Computed values

formula & space group & method & result \\
\hline
(100)-oriented orthorhombic SSeTl$_2$ surface & Fmmm, orthorhombic & r2SCAN+rVV10 & VBM depth below vacuum 4.52 eV \\
tetragonal DyHfRu$_3$Sc & P4mm, tetragonal & DFT (PBEsol) & formation enthalpy -0.52 eV per atom \\
ScOI & P21/c & r2SCAN+rVV10 & mean atomic volume 22.6 Å³/atom \\
infinite-layer LaO$_2$Pd & - & r2SCAN meta-GGA & density 8.03 g cm⁻³; cohesive energy (E$_{coh}$) 5.59 eV per atom; DOS(E$_F$) 0.269 per eV per atom \\